First-principles data

crystal & space group & system & experiment & functional & remark & result \\
\hline
sphalerite-type cadmium(II) selenide & - & - & CdSe (F-43m): Young's modulus 53 GPa (film, on GaSb (211)B substrate, nanoindentation); CdSe (P63mc): hole mass 0.6 m_e (density-of-states), shear modulus 15.3 GPa & PBE & - & direction-averaged hole mass m$_h$ (harmonic mean) 0.143 m0; modulus of rigidity (Hill average) 15.35 GPa; Young's modulus (Voigt–Reuss–Hill average) 41.40 GPa; elastic tensor component C$_{11}$ 57.53 GPa; elastic tensor component C$_{12}$ 39.69 GPa; elastic tensor component C$_{44}$ 22.07 GPa \\
ZrSn2S6 & C2/m & sheet, 2 layers & - & GLLB-SC & - & direction-averaged hole mass m$_h$ (harmonic mean) 0.523 m0 \\
Sn$_2$GeSiO$_8$ & Imm2 & - & - & PBEsol & - & direction-averaged hole mass m$_h$ (harmonic mean) 1.350 m0; modulus of rigidity (Hill average) 97.57 GPa; Young's modulus (Voigt–Reuss–Hill average) 253.2 GPa \\
ZrHfS$_4$ & P2/m & - & - & GLLB-SC & - & direction-averaged hole mass m$_h$ (harmonic mean) 0.715 m0 \\
Cd3HgSe2S2 & Pm & - & - & PBE+D3 & - & direction-averaged hole mass m$_h$ (harmonic mean) 0.131 m0 \\
AlGaP$_2$ & P3m1 & - & - & PBE & - & direction-averaged hole mass m$_h$ (harmonic mean) 0.314 m0 \\
AlIn2GaP4 & P-42m & - & - & rSCAN & - & direction-averaged hole mass m$_h$ (harmonic mean) 0.244 m0 \\
rhombohedral tungsten(IV) sulfide & - & freestanding sheet, 4 layers & - & PBEsol+D3(BJ)-ATM+SOC & - & direction-averaged hole mass m$_h$ (harmonic mean) 0.548 m0 \\
Sn$_3$GeS$_6$Se$_2$ & P1 & - & - & r2SCAN & doubtful & direction-averaged hole mass m$_h$ (harmonic mean) 0.834 m0 \\
BaCaMoWO8 & I-4 & - & - & LDA & doubtful & direction-averaged hole mass m$_h$ (harmonic mean) 2.483 m0 \\
Sc3CuS3Te2 & P-62m & - & - & PBE & - & direction-averaged hole mass m$_h$ (harmonic mean) 0.581 m0; modulus of rigidity (Hill average) 4.10 GPa; Young's modulus (Voigt–Reuss–Hill average) 11.91 GPa; elastic tensor component C$_{11}$ 59.01 GPa; elastic tensor component C$_{12}$ 47.90 GPa; elastic tensor component C$_{13}$ 25.96 GPa \\
Mo$_3$S$_4$SeTe & Cm & freestanding sheet, 3 layers & - & r2SCAN+D3(BJ) & - & direction-averaged hole mass m$_h$ (harmonic mean) 1.404 m0 \\